Calculated properties

DD-PBE0 on HSE06 geometries run on ZnO, N–N defect pair (N_O–N_O), charge +1, spin 1/2, about C1 symmetry, nucleus: Zn with 3 O at 1.95 to 2.00 Å and 1 Zn at 2.57 Å, 5.25 Å from the atom with the most spin (remark: this charge is never the stable one; the isotropic part lacks core polarization) finished: isotropic ⁶⁷Zn hyperfine coupling a = 30.2 MHz, axial ⁶⁷Zn hyperfine coupling b (A∥ = a + 2b) = 0.86 MHz